When the reactant complex of the gas-phase oxidative addition Rh(C2H4)Cp + NH3 → RhH(C2H4)(NH2)Cp (singlet) is calculated with ωB97X-D3(BJ), the entropy at 298 K and 1 bar relative to the separated reactants is -148.1 J/(mol K) and the total Hirshfeld charge on the first reactant's atoms is -0.22 e.
We ran ωB97X-D3(BJ) on the gas-phase Mo(CO)5···SiH3NHSiH3 prereaction complex leading to MoH(N(SiH3)2)(CO)5 (singlet; second reactant: a molecular model of an imide bridge; surface modeled: silicon nitride) and found that its entropy at 298 K and 1 bar relative to the separated reactants is -193.5 J/(mol K) and its total Hirshfeld charge on the first reactant's atoms is -0.11 e.